Computed values

| compound | symmetry | case | method | result |
|---|---|---|---|---|
| WTa₂Dy₂EuN₆ | Cmcm, No. 63 | - | DFT-r2SCAN | volume 12.1 Å³/atom |
| iron chromium oxide FeCrO₃ | R3c, No. 161 | temperature: 300, mass of: Cr, mass: 27.0 | Boltzmann equation in the hybrid HSE06, with Cr's mass set to 27 | average phonon linewidth-to-frequency ratio at 300 K from the HSE06 Boltzmann transport equation with the mass of one element altered 1.01 %; proportion of lattice thermal conductivity due to interband phonon tunnelling at 300 K (Boltzmann transport, HSE06, modified mass for one element) 1.90 %; 4ph share of the total scattering rate of heat-carrying phonons at 300 K (HSE06 phonon BTE, mass substitution on one element) 3.4 %; 50% heat accumulation mean free path Λ_50 at 300 K from the Boltzmann transport equation (HSE06, mass substitution on one element) 88.0 nm |